Ti2PTeS (R3m, rhombohedral); r2SCAN+D3; formation energy per atom: -1.21 eV/atom
Y3As5O12 (I-43m, cubic), (310) face; r2SCAN (remark: may be polar); surface energy per unit area: 0.72 J/m2
NbTlK3O3F3 (P4mm, tetragonal); r2SCAN+rVV10; formation energy per atom: -2.69 eV/atom
Al2CdSiP4 (I-4, tetragonal); DD-r2SCANH with spin-orbit coupling; theoretical E_gap: 2.23 eV